GAM gives NbRh2 (space group Cmmm) a calculated energy gap of 0.00 eV.